First-principles data

- AlHf₃N₂ (aluminum hafnium nitride) [#194]: DFT (r2SCAN) bulk modulus B 193 GPa
- cubic pyrochlore yttrium digermanate: r2SCAN shifted to the HSE06 gap n(0) 1.95, electronic contribution to the dielectric constant 3.80, index of refraction at 589 nm 1.98, Abbe number 50, direct absorption onset at α = 1 μm⁻¹ 5.60 eV, calculated offset of the absorption onset above the band gap 0.41 eV [experimental value: Y2Ge2O7 (P41212): refractive index 1.84]
- SrMn₃O₁₃P₃ [#11]: r2SCAN+U average volume per atom 12.0 Å3/atom
- Cr3Fe2N [P41212]: DFT (r2SCAN) E_f -0.05 eV per atom
- CuCdCl₄·4H₂O [#2]: r2SCAN+rVV10 single-crystal elastic constant C45 -0.7 GPa, single-crystal elastic constant C46 0.5 GPa, single-crystal elastic constant C56 0.2 GPa
- Hf2CuAu [P4mm]: DFT (r2SCAN) G-modulus 60.4 GPa, Young's modulus E 159 GPa, transverse contraction ratio 0.32, crystallographic density D_x 14.2 g/cc, hydrostatic bulk modulus 144 GPa, universal elastic anisotropy (A_U) 0.46
- Ge₃Br₅F [#8]: r2SCAN+rVV10 E_hull 72 meV per atom, atomization energy per atom 3.04 eV per atom, crystallographic density D_x 3.85 g/cc
- Ca-Pd-Cu-Al compound Ca₂Pd₃CuAl₄ [#115]: DFT (r2SCAN) reflectivity (450 nm) 68 %, reflectivity (550 nm) 73 %, reflectivity (633 nm) 74 %, reflectivity (650 nm) 77 %